- single gas-phase pair of neutral Ru and Tl atoms, spin-polarized (unrestricted), lowest state found: scalar-relativistic r2SCAN (remark: spin-contaminated, so the true ground state's may differ) N_α − N_β at R = 1.2 Å 1